Computed values

Task: estimate the HISS result for a neutral vacant Cl site (Vac_Cl) in InLiFr2Cl6 (space group Fm-3m) (30-atom supercell).
Answer: calculated widest DOS gap near the Fermi level EF 2.454 eV, calculated energy gap between occupied and unoccupied states 1.466 eV, total magnetic moment per cell 1 μB and highest spin magnetic moment among all atomic sites 0.318 μB

Q: What does vdW-DF3-opt2 give for a neutral Pt antisite on the Ga site (Pt_Ga) in GaPtRh6 (space group C2/m) (32-atom supercell)?
A: The density of electronic states g(E) within roughly 0.4 eV on either side of the Fermi level is 1.287 states/eV per atom.

Q: What does r²SCAN+SOC give for a neutral W vacancy (site 5 of 5) in W5MoN6 (space group P3m1) (48-atom cell)?
A: The density of electronic states g(E) within roughly 0.4 eV on either side of the Fermi level is 0.577 states/eV per atom.

Q: What does HSE06 hybrid DFT give for a neutral Sc-on-Sb antisite in Sc6Sb2As3Te (space group C2/m) (36-atom cell, from the pure elements) (remark: doubtful: it includes the strain energy of another functional's geometry)?
A: The energy of formation is 4.50 eV.

Task: estimate the MACE-MPA-0 (machine-learned potential) result for RhIrW (space group P21/m).
Answer: modulus of rigidity (Hill average) 169.9 GPa, Young's modulus (Voigt–Reuss–Hill average) 441.7 GPa, Poisson's ratio (Hill) 0.300, polycrystalline longitudinal sound velocity 5.737 km s⁻¹, speed of sound (shear waves, polycrystal) 3.068 km s⁻¹ and θD from elastic constants 416.6 K

Task: estimate the DFT-LDA result for Pt2MoSe2S3Te (space group P1) (remark: doubtful: it includes the strain energy of another functional's geometry).
Answer: formation energy -0.38 eV per atom

Q: What does PET-OMAD-S (machine-learned potential) give for Cs3Rb2AuBiSb (space group R3m)?
A: The compression modulus is 14 GPa.

Task: estimate the GGA-PBEsol result for a Nb dopant on a Ti site (Nb_Ti) in Cr2Ti3Si3 (space group P63/mcm) (1 out of 12).
Answer: density of electronic states g(E) within roughly 0.4 eV on either side of the Fermi level 0.808 states/eV per atom

Q: What does HSE06 hybrid DFT give for InGaAs2 (space group Cmmm)?
A: The alloy formation enthalpy from the P42/mnm parent compounds InAs and GaAs is 13.60 meV/atom.

Q: What does B3LYP give for SrTe3 (space group P-421m)?
A: The calculated Eg is 1.73 eV.

Task: estimate the r²SCAN+D3(BJ) result for a neutral Ge vacancy (site 3 of 3) in Ca2Cu3ZnGe4 (space group P-4m2) (30-atom cell, from the pure elements).
Answer: energy of formation 2.24 eV

Q: What does r2SCAN meta-GGA give for a neutral As vacancy (site 4 of 6) in GaAl6As6Sb (space group Cm) (42-atom cell)?
A: The average outward breathing displacement of the defect's nearest neighbours is -0.220 Å and the maximum host-atom displacement is 0.764 Å.

Task: estimate the r2SCAN meta-GGA result for the (110) Ta2TiTe4 surface (space group C2/m) (6.9 Å thick film).
Answer: calculated Eg 0.00 eV

Q: What does SCAN+rVV10 give for the (110) In2Sc3Mg surface (space group P4/mmm) (5.0 Å thick film) (remark: doubtful: it includes the strain energy of another functional's geometry)?
A: The E_surf is 1.26 J m-2.

Q: What does SCAN+rVV10 give for Li3AgLu4Te8 (space group P-3m1)?
A: The mh* (harmonic average over directions) is 0.268 m₀ and the alloy formation enthalpy from the P-3m1 parent compounds LiLuTe2 and AgLuTe2 is 1.705 meV/atom.

Q: What does HISS give for ZnHg3Se2Te2 (space group R3m)?
A: The calculated Eg is 0.16 eV.

Q: What does r2SCAN meta-GGA give for the (010) Ti6C5O surface (space group C2/m) (9.1 Å thick film)?
A: The density of electronic states g(E) within roughly 0.2 eV on either side of the Fermi level is 0.443 states/eV per atom.

Task: estimate the GAM result for a Re dopant on a Ni site (Re_Ni) in L12 Ni3Ge (1 out of 24).
Answer: substitutional energy 1.84 eV

Q: What does HSE06 hybrid DFT give for the (11-20) surface of Rb4KH5 (space group R-3m) (4.1 Å film)?
A: The calculated Eg is 3.16 eV.

Q: What does GGA-PBEsol give for Zn2HgMgTeSe3 (space group Cm)?
A: The formation energy is -0.60 eV per atom.

Task: estimate the HSE06 hybrid DFT result for the (100) Al4Ni3Ti surface (space group I4/mmm) (7.7 Å thick film).
Answer: density of electronic states g(E) within roughly 0.2 eV on either side of the Fermi level 0.376 states/eV per atom, spin polarization ratio near the Fermi energy -6.36 % and highest spin magnetic moment among all atomic sites 1.452 μB

Task: estimate the HSE06 hybrid DFT result for a neutral vacant In site (Vac_In) (site 4 of 4) in Ga3In4As7 (space group P1) (28-atom supercell, referenced to the pure elements) (remark: doubtful: it includes the strain energy of another functional's geometry).
Answer: energy of formation 4.10 eV

Q: What does PET-OMat-S+D3(BJ) (machine-learned potential) give for TiZr2S3Se3 (space group Cm)?
A: The volume per atom is 22.1 A^3/atom.

Task: estimate the r2SCAN meta-GGA result for a Cu dopant on a Cr site (Cu_Cr) in beta-Cr2N (1 out of 18).
Answer: density of electronic states g(E) within roughly 0.4 eV on either side of the Fermi level 0.973 states/eV per atom